1. Na2MgSnSe4 [I-4]: MS1 (remark: doubtful: it includes the strain energy of another functional's geometry) formation energy from the elements -0.98 eV/atom
2. ZrNi2Ge2 [P4/nmm, No. 129]: r²SCAN+rVV10 formation energy from the elements -0.59 eV/atom
3. BaAgGa3 [I4mm]: PBEsol formation energy from the elements -0.40 eV/atom
4. VMoNbS6 [Cm]: r²SCAN+D3(BJ) formation energy from the elements -1.14 eV/atom
5. GaRhSe3 [P21/m, No. 11], two-dimensional crystal, 1-layer slab: r²SCAN+D3(BJ) formation energy from the elements -0.49 eV/atom
6. InAuCu3Sb [R3m, No. 160]: PET-MAD-S 1.6 (machine-learned potential) formation energy from the elements 0.07 eV/atom
7. Al3CuNb2 [P63/mmc, No. 194]: PBEsol formation energy from the elements -0.41 eV/atom
8. Ag2AlBO4 [I-4]: HSE06 formation energy from the elements -1.76 eV/atom
9. Ti3Zr2C4N [Immm, No. 71]: PBEsol formation energy from the elements -1.09 eV/atom
10. VAlO3 [C2/m, No. 12]: r2SCAN formation energy from the elements -2.94 eV/atom
11. InWO4 [I41/a, No. 88]: PBEsol formation energy from the elements -1.89 eV/atom
12. TiZr2N2 [C2/m, No. 12]: r²SCAN+D3(BJ) formation energy from the elements -1.70 eV/atom